Computed values

amorphous InGaZnO4 generated with a cooling rate of 3 K/ps, O atom (bonded to 3 Ga; 3.96 Å from the defect) at interstitial H (charge -1; as a hydroxyl; nearest metals Ga at 2.6 Å, Ga at 2.6 Å, Zn at 3.1 Å, Zn at 3.1 Å and Zn at 3.2 Å) by LAK on r²SCAN geometries (remark: such values missed their lab check; a learned potential made the glass; metals trap two of the electrons, and in HSE06 such forms are almost never as stable as charge +1; includes a lasting rearrangement of the glass) -> C_Q (e²qQ/h) of ¹⁷O 5.85 MHz